Task: estimate the PET-MAD-S 1.6 (machine-learned potential) result for ordered SnS₀.₂Se₀.₈ (C2/m, #12).
Answer: VRH shear modulus G 25.89 GPa, Hill-averaged Young's modulus 66.43 GPa, Hill-averaged Poisson ratio 0.283, polycrystalline longitudinal sound velocity 3.834 km/s, aggregate shear-wave velocity V_S 2.109 km/s and elastic Debye temperature θ_D 233.7 K

Task: estimate the DFT (r2SCAN) result for C2 Cr1 N4 Nb4 V1 (Cm, #8) (-1.5% biaxial strain parallel to (100)).
Answer: largest Cr–ligand distance in the first coordination shell 2.157 Å and ε_zz (z normal to the (100) plane) 0.964 %